Task: estimate the DFT-LDA result for the Au5Hf (010) surface [#12] (7.9 Å thick film).
Answer: work function Φ 4.6 eV

Task: estimate the r2SCAN meta-GGA result for the (0001) surface of Ir3Rh [P63/mmc] (4.4 Å film).
Answer: work function Φ 5.4 eV